Calculations on AgLi3Sr4Te4F4 (I-42m, #121) (-2% [110] uniaxial strain) with r2SCAN meta-GGA yield an average electron effective mass of 0.34 mₑ.
With PET-OMat-S (machine-learned potential), we obtain for MnFe2 (C2/m, #12) an arithmetic mean of the Voigt and Reuss shear moduli of 66.73 GPa, an E_VRH of 173.6 GPa, a polycrystalline Poisson's ratio ν (Hill average) of 0.300, a longitudinal wave speed cL in a polycrystal of 5.325 km/s, a transverse acoustic velocity vT in polycrystalline form of 2.845 km/s and a θD from the mean sound velocity of 423.0 K.
With r2SCAN meta-GGA, we obtain for BiCaPO6 (P312, #149) a formation energy of -1.96 eV/atom.
Calculations on iron trigallide (FeGa3) (P42/mnm, #136) (shear strain of +4.5% between the [100] and [001] directions) with DFT (PBEsol) yield a directionally averaged hole effective mass (harmonic mean) of 1.232 mₑ, an energy difference ΔE with respect to the unstrained lattice of 8.847 meV per atom and a shear stress of 4.033 GPa.